Simulation summary

DFT (r2SCAN) run on UTeO6 (P21/c) finished: energy separation to the next conduction band = 0.00 eV, effective mass of holes = 1.8 m0, hole density-of-states effective mass = 1.6 m0, valence-band effective DOS at 300 K = 5.2e+19 cm⁻³, energy separation between the two highest valence bands = 0.07 eV
DFT (r2SCAN) run on InAc3O6 (Cmc21) finished: occupation n_5s per In atom = 0.6, In 5s-band center vs. VBM (occupied states) = -4.22 eV, occupation n_5p per In atom = 0.7, In 5p-band center vs. VBM (occupied states) = -2.18 eV, occupation n_6d per Ac atom = 1.1, Ac 6d-band center vs. VBM (occupied states) = -1.68 eV